Computed values

Formula  Space group  System  Theory  Result
PdAuAgIn  Pmmm  fixed PdAuCuIn cell  HSEsol+SOC  D(E) averaged from about 0.2 eV below to about 0.2 eV above EF 0.312 states/eV per atom; average vF 8.939 10⁵ m/s
Ta4W3  I4/mmm  -  MACE-MPA-0 (machine-learned potential)  bulk modulus 279 GPa